Calculated properties

K2SrCd2O4 (C2/m), (010)-oriented surface, thickness t = 7.4 Å by MACE-MPA-0 (machine-learned potential) -> E_surf 0.60 J/m2
Ba2AuO2Br (R-3m), neutral point defect V_Br, supercell size: 24 atoms by GGA-PBEsol -> total spin magnetic moment of the cell 1 μB, largest local magnetic moment (spin contribution) 0.012 μB
TaGe2 (P3212) by LDA -> density of states within about 0.4 eV of the Fermi energy 0.322 states/eV per atom
NbIr2Cu (I4/mmm) by LDA (remark: doubtful: it includes the strain energy of another functional's geometry) -> formation energy per atom -0.37 eV per atom
Ca2PN3 (Cmce) by r²SCAN -> volume per atom 12.5 A^3/atom
LaPb (I41/amd), (001) surface, 11.0 Å film by LDA -> work function φ 3.19 eV
Au2ZnAt4 (I-42m), (101) surface, 5.7 Å film by GGA-PBEsol -> E_surf 0.04 J/m2
Sb3AsTe3 (C2/m) by r²SCAN+D3(BJ) -> density of states within about 0.4 eV of the Fermi energy 0.156 states/eV per atom